We ran HSEsol on monoclinic Ba₃MgZn₂Cu₆ (C2/m, No. 12) (remark: doubtful: it includes the strain energy of another functional's geometry) and found that its mixing enthalpy with respect to R3̄m BaMgCu₂ and R3̄m BaZnCu₂ is 5.517 meV per atom.